Simulation summary

| Formula | System | Functional | Remark | Nearest nonbonded approach of adsorbate Sn to surface F [Å] | Largest Δr(Sn–N) upon adsorption [Å] | Largest Δr(C–N) upon adsorption [Å] |
|---|---|---|---|---|---|---|
| Sn(NMe2)4 adsorbed on fluorinated anatase TiO2(101), with 5.2 terminal F and 5.2 bridging F per nm² | coverage 0.86 × 10¹⁴ cm⁻², molecular state | r2SCAN+rVV10 | the gap nearly closes, so it's sensitive to the cell and method; at best metastable, as a reacted form is lower in r2SCAN+rVV10 | 2.98 | 0.082 | -0.014 |